Relaxed structures from a DFT study of Si on As's site next to interstitial H in BAs (F-43m)

They can include metastable forms and reference structures, such as a clean host or a free molecule. Learned potentials proposed many of the starting structures, and made any amorphous part.

A periodic cell (As127B128HSi), relaxed in HSE06:
257
Lattice="-9.5423 9.5423 9.5423 9.5423 -9.5423 9.5423 9.5423 9.5423 -9.5423" pbc="T T T"
As 8.346 8.349 -8.348
B 7.155 9.543 -7.156
As 13.12 5.962 -5.963
As 5.962 8.349 -5.964
As 10.715 8.329 -5.964
As 8.348 10.735 -5.963
B 9.541 4.77 -4.771
B 7.154 7.156 -4.771
B 11.926 7.154 -4.771
B 4.77 9.542 -4.771
B 9.539 9.539 -4.772
As 3.577 3.579 -3.579
As 8.348 3.578 -3.578
As 13.12 3.578 -3.578
As 5.962 5.964 -3.578
As 10.734 5.963 -3.577
As 3.578 8.349 -3.578
As 8.347 8.348 -3.577
As 5.963 10.735 -3.579
As 3.578 13.119 -3.58
B 9.541 2.385 -2.386
B 14.313 2.386 -2.385
B 2.386 4.772 -2.384
B 7.156 4.772 -2.386
B 11.927 4.77 -2.385
B 4.771 7.157 -2.385
B 9.541 7.156 -2.385
B 2.386 9.542 -2.386
B 7.155 9.543 -2.386
B 4.771 11.928 -2.386
B 2.388 14.311 -2.385
As 13.119 1.194 -1.192
As 5.963 3.578 -1.195
As 10.734 3.578 -1.192
As 3.58 5.965 -1.19
As 8.348 5.964 -1.192
As 1.193 8.35 -1.193
As 5.964 8.352 -1.193
As 3.579 10.735 -1.192
As 1.203 13.12 -1.183
As 3.579 15.501 -1.196
B 9.541 0.001 0.001
B 14.312 0.004 0.003
B 2.382 2.383 -0.003
B 7.151 2.384 -0.002
B 11.926 2.386 0
B 0.001 4.772 0.001
B 4.78 4.775 0.002
B 9.538 4.767 0
B 2.386 7.158 0.001
B 7.155 7.16 -0.002
B -0.001 9.542 0
B 4.771 9.543 0
B 2.391 11.928 0.006
B 0 14.311 0.003
B 2.38 16.689 -0.005
As 5.954 1.138 1.138
As 8.349 -1.192 1.194
As 13.119 -1.192 1.193
As 1.185 1.188 1.19
As 10.733 1.195 1.194
As 15.505 1.195 1.194
As -1.194 3.579 1.192
As 3.571 3.591 1.185
As 8.344 3.579 1.2
As 13.12 3.579 1.193
As 1.195 5.965 1.194
As 5.971 5.97 1.198
As 10.734 5.963 1.191
As -1.193 8.349 1.193
As 3.579 8.351 1.194
As 8.351 8.352 1.192
As 1.193 10.735 1.193
As 5.964 10.736 1.193
As -1.195 13.119 1.193
As 3.582 13.12 1.197
As 1.19 15.501 1.194
B 4.649 2.236 2.264
B 9.542 -2.385 2.386
B 14.312 -2.385 2.386
B 2.35 -0.037 2.377
B 7.15 0.002 2.386
B 11.926 0 2.385
B -0.002 2.385 2.385
B 9.541 2.388 2.386
B 14.312 2.386 2.385
B 2.388 4.775 2.395
B 7.171 4.791 2.384
B 11.927 4.772 2.385
B 0 7.157 2.386
B 4.772 7.16 2.386
B 9.554 7.169 2.384
B -2.386 9.542 2.385
B 2.385 9.543 2.386
B 7.157 9.544 2.386
B -0.001 11.928 2.386
B 4.773 11.928 2.388
B 2.385 14.312 2.387
B -0.012 16.687 2.385
H 5.48 2.555 3.096
As 8.349 -3.578 3.579
As 13.119 -3.577 3.578
As 5.961 -1.194 3.576
As 10.733 -1.19 3.579
As 3.523 1.138 3.569
As 8.341 1.211 3.583
As 13.119 1.193 3.578
As 1.191 3.578 3.578
As 10.735 3.58 3.579
As -1.193 5.964 3.577
As 3.583 5.97 3.586
As 8.368 5.984 3.58
As -3.578 8.349 3.577
As 1.192 8.352 3.579
As 5.965 8.352 3.579
As -1.194 10.735 3.578
As 3.578 10.736 3.579
As 1.192 13.12 3.579
As -1.201 15.499 3.579
Si 6.162 3.805 3.777
B 4.771 -4.772 4.772
B 9.542 -4.77 4.772
B 14.312 -4.771 4.771
B 7.156 -2.385 4.77
B 11.926 -2.384 4.771
B 4.771 0.002 4.765
B 9.536 0.005 4.766
B -2.386 2.386 4.77
B 2.383 2.384 4.765
B 7.185 2.42 4.8
B 11.927 2.385 4.771
B -0.001 4.772 4.771
B 4.769 4.791 4.786
B 9.552 4.778 4.778
B 14.313 4.768 4.767
B -2.386 7.156 4.769
B 2.384 7.16 4.77
B 7.161 7.165 4.775
B -4.771 9.543 4.77
B -0.001 9.543 4.77
B 4.771 9.544 4.772
B -2.387 11.928 4.771
B 2.385 11.928 4.772
As 8.349 -5.963 5.964
As 5.964 -3.578 5.964
As 10.735 -3.577 5.965
As 3.579 -1.192 5.964
As 8.347 -1.189 5.962
As 1.191 1.192 5.963
As 5.968 1.211 5.956
As 10.735 1.193 5.964
As -1.193 3.578 5.963
As 3.585 3.579 5.958
As 8.381 3.585 5.996
As -3.578 5.957 5.957
As 1.194 5.964 5.963
As 5.966 5.984 5.983
As 10.742 5.968 5.966
As -5.962 8.349 5.961
As -1.192 8.348 5.962
As 3.577 8.352 5.965
As 8.352 8.355 5.966
As -3.578 10.735 5.963
As 1.192 10.735 5.964
As 5.963 10.737 5.964
B -4.772 7.145 7.145
B 9.541 -7.157 7.156
B 7.157 -4.77 7.157
B 4.771 -2.385 7.156
B 9.541 -2.383 7.156
B 2.386 0.001 7.156
B 7.152 0.005 7.151
B -0.001 2.385 7.156
B 4.771 2.388 7.156
B 9.561 2.385 7.175
B -2.386 4.77 7.156
B 2.385 4.767 7.153
B 7.163 4.778 7.167
B 0 7.156 7.156
B 4.769 7.169 7.169
B 9.543 7.158 7.157
B -2.386 9.539 7.154
B 2.384 9.544 7.158
B 7.155 9.545 7.158
B -4.772 11.927 7.155
As 8.347 -8.348 8.349
As 5.963 -5.963 8.349
As 10.733 -5.965 8.348
As 3.578 -3.578 8.349
As 8.35 -3.577 8.349
As 1.193 -1.192 8.349
As 5.964 -1.19 8.347
As -1.193 1.193 8.349
As 3.579 1.195 8.348
As 8.349 1.193 8.35
As -3.578 3.577 8.349
As 1.193 3.578 8.348
As 5.964 3.58 8.35
As -1.192 5.963 8.349
As 3.577 5.963 8.349
As -3.579 8.329 8.33
As 1.192 8.35 8.35
As 10.734 8.349 8.348
As -5.967 10.73 8.342
As -1.194 10.734 8.348
As 8.352 5.968 8.357
As 5.963 8.356 8.356
B 7.155 -7.155 9.542
B 4.77 -4.77 9.542
B 2.385 -2.386 9.541
B 7.156 -2.384 9.541
B 0.001 0.002 9.541
B 4.771 0 9.541
B -2.385 2.386 9.542
B 2.386 2.386 9.541
B 7.156 2.385 9.542
B -4.77 4.769 9.542
B 0 4.77 9.542
B 4.77 4.772 9.542
B -2.386 7.154 9.541
B 2.384 7.156 9.542
B 7.155 7.16 9.546
B -4.781 9.506 9.507
B 9.537 9.541 9.539
As 5.964 -3.577 10.734
As 3.578 -1.192 10.734
As 1.194 1.194 10.734
As 5.963 1.193 10.734
As -1.193 3.578 10.735
As 3.578 3.579 10.734
As -3.578 5.962 10.735
As 1.192 5.964 10.735
As 5.962 5.964 10.736
As -5.972 8.334 10.727
B 7.156 -4.771 11.927
B 4.771 -2.385 11.927
B 2.389 0.004 11.927
B 0 2.386 11.927
B 4.77 2.386 11.927
B -2.385 4.771 11.928
B 2.385 4.772 11.927
B 7.152 4.768 11.928
B -4.773 7.153 11.926
As 5.963 -5.965 13.118
As 3.579 -3.578 13.119
As 1.199 -1.186 13.121
As -1.193 1.194 13.12
As 3.579 1.195 13.12
As -3.577 3.579 13.122
As 1.192 3.579 13.12
As 5.961 3.577 13.12
B 2.389 -2.383 14.312
B 0.001 0.003 14.312
B -2.385 2.386 14.314
B 2.385 2.387 14.313
As 1.192 1.194 15.504
B 2.382 -0.001 16.694

A periodic cell (As127B128HSi, charge -2), relaxed in HSE06:
257
Lattice="-9.5423 9.5423 9.5423 9.5423 -9.5423 9.5423 9.5423 9.5423 -9.5423" pbc="T T T"
As 8.35 8.351 -8.351
B 9.502 7.144 -7.145
As 8.347 5.951 -5.951
As 13.114 5.966 -5.967
As 5.95 8.348 -5.951
As 10.719 8.34 -5.972
As 8.339 10.719 -5.972
As 5.966 13.115 -5.967
B 4.766 4.767 -4.763
B 9.534 4.759 -4.759
B 7.151 7.152 -4.767
B 11.919 7.159 -4.775
B 4.758 9.534 -4.759
B 9.539 9.54 -4.774
B 7.158 11.92 -4.775
As 8.348 3.57 -3.571
As 13.12 3.579 -3.58
As 5.961 5.962 -3.576
As 10.731 5.961 -3.579
As 3.57 8.349 -3.571
As 8.347 8.348 -3.58
As 5.96 10.732 -3.579
As 3.578 13.121 -3.58
B 4.77 2.385 -2.385
B 9.541 2.38 -2.381
B 2.384 4.771 -2.385
B 7.157 4.77 -2.383
B 11.926 4.771 -2.387
B 4.77 7.157 -2.383
B 9.542 7.157 -2.386
B 2.38 9.541 -2.381
B 7.157 9.542 -2.386
B 4.771 11.927 -2.387
As 8.348 1.191 -1.192
As 13.125 1.191 -1.192
As 5.964 3.58 -1.194
As 10.735 3.576 -1.193
As 3.579 5.964 -1.194
As 8.35 5.965 -1.193
As 1.19 8.348 -1.192
As 5.965 8.351 -1.193
As 3.575 10.736 -1.193
As 1.19 13.125 -1.192
B 0.409 0.41 -0.411
B 4.772 0.007 -0.004
B 9.541 0.001 -0.002
B 2.43 2.431 0.018
B 7.156 2.388 0.001
B 11.93 2.384 -0.002
B 16.691 2.377 -0.002
B 0.006 4.773 -0.004
B 4.792 4.792 0.002
B 9.544 4.771 -0.001
B 2.387 7.157 0.001
B 7.165 7.166 0.002
B 0.001 9.542 -0.002
B 4.77 9.545 -0.001
B 2.383 11.93 -0.002
B 2.376 16.692 -0.002
As 8.348 -1.189 1.188
As 13.122 -1.196 1.194
As 1.242 1.242 1.222
As 5.963 1.194 1.192
As 10.736 1.192 1.192
As 15.514 1.177 1.2
As 3.61 3.61 1.193
As 8.35 3.58 1.193
As 13.124 3.574 1.191
As 1.193 5.964 1.192
As 5.976 5.977 1.193
As 10.735 5.963 1.192
As -1.19 8.348 1.188
As 3.579 8.351 1.193
As 8.354 8.354 1.197
As 1.191 10.736 1.192
As 5.963 10.736 1.192
As -1.196 13.122 1.194
As 3.574 13.124 1.191
As 1.177 15.514 1.2
B 4.765 -2.381 2.38
B 9.54 -2.379 2.377
B 14.308 -2.393 2.392
B 2.382 -0.002 2.395
B 7.156 0.004 2.385
B 11.928 -0.001 2.385
B 16.686 -0.04 2.397
B -0.002 2.382 2.395
B 4.777 2.393 2.388
B 9.543 2.385 2.384
B 14.316 2.376 2.382
B -2.382 4.765 2.38
B 2.392 4.777 2.388
B 7.161 4.776 2.388
B 11.931 4.768 2.381
B 0.003 7.157 2.385
B 4.775 7.162 2.388
B 9.55 7.158 2.387
B 2.385 9.544 2.384
B 7.158 9.551 2.387
B -0.002 11.928 2.385
B 4.767 11.932 2.381
B -2.393 14.309 2.392
B 2.376 14.316 2.382
As 8.35 -3.568 3.567
As 5.96 -1.19 3.575
As 10.734 -1.193 3.577
As 3.58 1.193 3.579
As 8.35 1.194 3.579
As 13.12 1.19 3.581
As 1.192 3.58 3.579
As 5.968 3.581 3.582
As 10.736 3.578 3.577
As -1.191 5.961 3.575
As 3.58 5.968 3.582
As 8.352 5.969 3.581
As 13.12 5.962 3.575
As 1.193 8.35 3.579
As 5.968 8.353 3.581
As -1.193 10.735 3.577
As 3.577 10.736 3.577
As 1.189 13.121 3.581
As 5.961 13.121 3.575
B 4.767 -4.768 4.766
B 7.154 -2.382 4.766
B 11.924 -2.386 4.772
B 4.772 0.004 4.772
B 9.542 0.001 4.771
B 2.386 2.386 4.772
B 7.16 2.389 4.775
B 11.928 2.384 4.77
B 0.003 4.773 4.772
B 4.773 4.773 4.776
B 9.546 4.771 4.769
B -2.383 7.154 4.766
B 2.388 7.161 4.775
B 7.16 7.161 4.781
B 0 9.542 4.771
B 4.771 9.546 4.769
B -2.387 11.925 4.772
B 2.384 11.928 4.77
As 8.351 -5.935 5.937
As -5.936 8.351 5.937
As 5.958 -3.573 5.962
As 10.733 -3.58 5.96
As 3.573 -1.191 5.961
As 8.348 -1.193 5.962
As 1.19 1.191 5.961
As 5.965 1.194 5.965
As 10.734 1.193 5.965
As -1.191 3.573 5.961
As 3.578 3.578 5.965
As 8.35 3.583 5.967
As -3.573 5.958 5.962
As 1.193 5.965 5.965
As 5.966 5.966 5.969
As 10.734 5.967 5.961
As -1.193 8.349 5.962
As 3.582 8.351 5.967
As 8.36 8.361 5.96
As -3.58 10.734 5.96
As 1.193 10.734 5.965
As 5.967 10.735 5.961
B 7.152 -4.764 7.144
B -4.765 7.152 7.144
B 4.766 -2.381 7.152
B 9.541 -2.387 7.154
B 2.383 0.001 7.155
B 7.157 0.001 7.157
B 0.001 2.384 7.155
B 4.771 2.385 7.159
B 9.543 2.387 7.157
B -2.382 4.766 7.152
B 2.385 4.771 7.159
B 7.158 4.774 7.165
B 11.927 4.772 7.154
B 0 7.158 7.157
B 4.774 7.158 7.165
B 9.538 7.152 7.158
B -2.387 9.542 7.154
B 2.387 9.543 7.157
B 7.151 9.539 7.159
B 4.772 11.928 7.154
As 5.965 -5.962 8.348
As 10.726 -5.966 8.337
As 3.576 -3.577 8.348
As 8.348 -3.581 8.346
As 1.192 -1.192 8.35
As 5.962 -1.193 8.348
As -1.193 1.192 8.35
As 8.35 1.194 8.349
As -3.577 3.577 8.348
As -5.963 5.965 8.348
As -1.193 5.963 8.348
As -3.582 8.349 8.346
As 1.193 8.35 8.349
As -5.966 10.726 8.337
As 3.576 1.192 8.35
As 1.191 3.576 8.35
As 5.96 3.579 8.353
As 3.578 5.961 8.353
As 8.341 5.974 8.363
As 5.973 8.342 8.363
B 4.77 -4.771 9.537
B 2.385 -2.385 9.541
B 7.157 -2.387 9.538
B 0.001 0.002 9.544
B 4.77 -0.001 9.542
B -2.386 2.386 9.541
B 2.379 2.38 9.545
B 7.156 2.385 9.542
B -4.771 4.771 9.537
B -0.002 4.771 9.542
B 9.538 4.774 9.544
B -2.387 7.158 9.538
B 2.384 7.157 9.542
B 4.774 9.538 9.544
B 4.757 4.757 9.551
B 7.144 7.144 9.58
As 8.353 -5.971 10.729
As 5.965 -3.581 10.732
As 3.576 -1.192 10.737
As 1.19 1.191 10.74
As 5.964 1.193 10.733
As -1.192 3.577 10.737
As 3.569 3.57 10.737
As -3.582 5.966 10.732
As 1.193 5.965 10.733
As 5.95 5.951 10.736
As -5.972 8.353 10.729
B 4.774 -2.388 11.924
B 2.386 -0.002 11.933
B 7.163 -0.002 11.919
B -0.002 2.387 11.933
B 4.768 2.377 11.928
B -2.389 4.774 11.924
B 2.376 4.769 11.928
As 1.186 -1.184 13.13
As 5.973 -1.192 13.109
As -1.185 1.186 13.13
As 3.572 1.2 13.126
As 1.199 3.572 13.126
As 5.958 3.574 13.123
As 3.574 5.959 13.123
B 4.774 -4.775 14.309
B 2.392 -2.384 14.306
B 0.019 0.019 14.328
B 4.787 -0.003 14.291
B -2.385 2.393 14.306
B 2.366 2.366 14.326
B -0.004 4.787 14.291
Si 1.193 1.194 15.497
As 3.566 3.567 15.499
B 2.413 -0.007 16.626
B -0.008 2.413 16.626
As 1.251 -1.215 17.828
As -1.216 1.252 17.828
H 1.1 1.101 17.977

A periodic cell (As127B128HSi), relaxed in DD-r2SCAN (10.7% exact exchange):
257
Lattice="-9.5466 9.5466 9.5466 9.5466 -9.5466 9.5466 9.5466 9.5466 -9.5466" pbc="T T T"
As 8.35 8.353 -8.351
B 7.158 9.547 -7.158
As 13.126 5.965 -5.965
As 10.72 8.333 -5.966
As 5.965 8.353 -5.966
As 8.352 10.74 -5.966
B 4.772 4.774 -4.773
B 9.545 4.772 -4.772
B 7.158 7.159 -4.773
B 11.932 7.158 -4.772
B 4.772 9.547 -4.772
B 9.543 9.544 -4.773
As 3.579 3.581 -3.58
As 8.352 3.58 -3.579
As 13.126 3.58 -3.579
As 5.965 5.966 -3.579
As 10.739 5.965 -3.578
As 3.58 8.353 -3.579
As 8.351 8.352 -3.578
As 5.966 10.74 -3.58
As 3.58 13.125 -3.581
B 9.546 2.387 -2.386
B 14.319 2.388 -2.385
B 2.387 4.774 -2.385
B 7.16 4.774 -2.386
B 11.932 4.772 -2.385
B 4.774 7.16 -2.385
B 9.546 7.159 -2.386
B 2.387 9.546 -2.386
B 7.159 9.547 -2.387
B 4.773 11.933 -2.386
B 2.39 14.318 -2.385
As 8.352 1.193 -1.193
As 13.125 1.195 -1.192
As 5.966 3.58 -1.194
As 10.738 3.58 -1.192
As 3.582 5.967 -1.19
As 8.352 5.967 -1.191
As 1.193 8.353 -1.193
As 5.967 8.355 -1.193
As 3.581 10.74 -1.192
As 1.203 13.126 -1.182
As 3.581 15.508 -1.195
As 1.192 17.899 -1.194
B 9.546 0.001 0.002
B 14.319 0.004 0.004
B 2.38 2.383 -0.006
B 7.154 2.386 -0.001
B 11.932 2.387 0.001
B 0.001 4.774 0.001
B 4.782 4.776 0.003
B 9.542 4.769 0.001
B 2.388 7.161 0.002
B 7.158 7.163 0
B 0 9.546 0.001
B 4.774 9.547 0.001
B 2.393 11.933 0.007
B 0.001 14.318 0.004
B 2.382 16.697 -0.004
As 5.957 1.139 1.14
As 8.353 -1.192 1.195
As 13.125 -1.193 1.194
As 1.185 1.188 1.191
As 10.738 1.195 1.195
As 15.512 1.195 1.196
As -1.194 3.581 1.193
As 3.568 3.59 1.182
As 8.347 3.581 1.202
As 13.126 3.581 1.194
As 1.196 5.967 1.196
As 5.974 5.972 1.2
As 10.739 5.966 1.193
As -1.193 8.353 1.194
As 3.581 8.355 1.195
As 8.355 8.356 1.193
As 1.194 10.74 1.195
As 5.967 10.74 1.194
As -1.195 13.125 1.195
As 3.584 13.126 1.198
As 1.19 15.508 1.195
B 4.643 2.232 2.257
B 9.546 -2.386 2.388
B 14.318 -2.386 2.388
B 2.351 -0.037 2.379
B 7.153 0.002 2.388
B 11.932 0 2.387
B -0.002 2.386 2.386
B 9.545 2.389 2.388
B 14.319 2.387 2.387
B -2.387 4.774 2.386
B 2.389 4.776 2.397
B 7.174 4.793 2.389
B 11.933 4.774 2.387
B 0.001 7.16 2.388
B 4.774 7.163 2.388
B 9.559 7.173 2.385
B -2.387 9.547 2.387
B 2.386 9.547 2.388
B 7.161 9.548 2.387
B -0.001 11.933 2.388
B 4.775 11.933 2.39
B 2.387 14.318 2.389
B -0.012 16.695 2.387
H 5.462 2.597 3.077
As 8.353 -3.579 3.581
As 13.125 -3.579 3.581
As 5.964 -1.195 3.578
As 10.738 -1.191 3.581
As 3.525 1.139 3.571
As 8.345 1.212 3.586
As 13.126 1.193 3.58
As 1.191 3.58 3.58
As 10.74 3.582 3.582
As -1.193 5.966 3.579
As 3.586 5.972 3.588
As 8.374 5.988 3.583
As -3.58 8.353 3.579
As 1.193 8.355 3.581
As 5.968 8.356 3.582
As -1.194 10.74 3.58
As 3.58 10.74 3.581
As 1.193 13.126 3.581
As -1.201 15.507 3.581
Si 6.17 3.808 3.784
B 4.773 -4.774 4.775
B 9.547 -4.772 4.774
B 7.159 -2.386 4.773
B 11.932 -2.385 4.774
B 4.774 0.002 4.768
B 9.541 0.004 4.769
B -2.387 2.387 4.773
B 2.385 2.386 4.768
B 7.188 2.421 4.802
B 11.933 2.386 4.774
B 0 4.774 4.774
B 4.775 4.793 4.788
B 9.557 4.781 4.781
B 14.32 4.77 4.77
B -2.387 7.159 4.772
B 2.385 7.163 4.773
B 7.165 7.169 4.779
B -4.772 9.547 4.772
B -0.001 9.547 4.773
B 4.773 9.548 4.775
B -2.387 11.934 4.773
B 2.386 11.933 4.775
As 8.352 -5.966 5.967
As 5.967 -3.579 5.967
As 10.74 -3.579 5.968
As 3.581 -1.192 5.967
As 8.351 -1.19 5.965
As 1.192 1.192 5.966
As 5.971 1.212 5.959
As 10.74 1.193 5.968
As -1.193 3.58 5.967
As 3.588 3.581 5.961
As 8.385 3.587 5.999
As -3.58 5.96 5.96
As 1.194 5.967 5.966
As 5.969 5.988 5.988
As 10.747 5.971 5.97
As -5.965 8.353 5.964
As -1.193 8.352 5.965
As 3.579 8.356 5.969
As 8.356 8.36 5.97
As -3.58 10.74 5.966
As 1.192 10.74 5.968
As 5.966 10.742 5.968
B -4.774 7.148 7.149
B 9.544 -7.16 7.159
B 7.16 -4.772 7.161
B 4.773 -2.386 7.16
B 9.545 -2.384 7.16
B 2.387 0.001 7.16
B 7.155 0.004 7.155
B 0 2.387 7.16
B 4.774 2.389 7.159
B 9.565 2.386 7.179
B -2.387 4.772 7.159
B 2.387 4.769 7.156
B 7.167 4.781 7.171
B 0 7.159 7.16
B 4.771 7.173 7.173
B 9.547 7.161 7.161
B -2.387 9.544 7.158
B 2.385 9.548 7.162
B 7.159 9.55 7.162
B -4.774 11.933 7.158
As -3.581 8.333 8.335
As -5.97 10.735 8.345
As 8.351 -8.352 8.353
As 5.966 -5.965 8.354
As 10.736 -5.967 8.35
As 3.579 -3.58 8.353
As 8.354 -3.579 8.354
As 1.193 -1.193 8.353
As 5.967 -1.191 8.352
As -1.193 1.194 8.353
As 3.581 1.195 8.352
As 8.353 1.193 8.354
As -3.579 3.579 8.353
As 1.194 3.58 8.353
As 5.967 3.582 8.354
As -1.192 5.965 8.353
As 3.579 5.966 8.353
As 8.356 5.971 8.361
As 1.192 8.354 8.354
As 5.966 8.361 8.361
B 7.159 -7.159 9.547
B 4.773 -4.772 9.547
B 2.386 -2.387 9.546
B 7.16 -2.385 9.546
B 0.001 0.002 9.546
B 4.773 0 9.546
B -2.386 2.387 9.547
B 2.387 2.387 9.546
B 7.16 2.386 9.547
B -4.772 4.771 9.547
B 0 4.772 9.546
B 4.773 4.774 9.547
B -2.387 7.158 9.546
B 2.385 7.16 9.547
B -4.782 9.51 9.512
B 9.541 9.545 9.544
B 7.158 7.163 9.551
As 5.966 -3.579 10.739
As 3.58 -1.193 10.739
As 1.194 1.195 10.74
As 5.966 1.193 10.74
As -1.193 3.58 10.74
As 3.58 3.581 10.74
As -3.579 5.965 10.74
As 1.192 5.967 10.74
As 5.965 5.967 10.741
As -5.975 8.338 10.733
B 4.773 -2.386 11.933
B 2.39 0.004 11.933
B 0 2.388 11.933
B 4.773 2.387 11.933
B -2.386 4.773 11.934
B 2.386 4.774 11.933
B 7.156 4.77 11.934
B -4.775 7.156 11.932
As 5.966 -5.968 13.125
As 3.581 -3.58 13.126
As 1.2 -1.186 13.127
As -1.193 1.195 13.127
As 3.581 1.195 13.126
As -3.579 3.58 13.128
As 1.193 3.581 13.127
As 5.964 3.579 13.127
B 2.39 -2.384 14.319
B 0.001 0.003 14.319
B -2.386 2.387 14.321
B 2.387 2.388 14.32
As 1.192 1.195 15.511
B 2.383 -0.002 16.702
